Calculated properties

Mn diffusion in bulk Ru by RPBE (remark: the same calculation in r2SCAN missed its lab check) -> energy barrier for migration of the pair formed by Mn on a Ru site and a Ru vacancy 1.98 eV